## amorphous HfO2 with 6.7×10¹⁴ OH/cm², reaction Hf(OiPr)4 → Hf(OiPr)3* + OiPr* (Hf(OiPr)4 = tetraisopropoxohafnium), at a gas pressure of 10 Pa, in a 2.39 nm² simulation cell
transition-state theory on ωB97M-V//r²SCAN+rVV10 results
remark: r2SCAN+rVV10 missed its lab check on sticking probabilities; one patch of a glass that a learned potential made; other bonds change too; the saddle may be that of another motion; with estimated vibrations
log10 of the rate constant of the reaction from the adsorbed state in s⁻¹ (250 °C): -2.4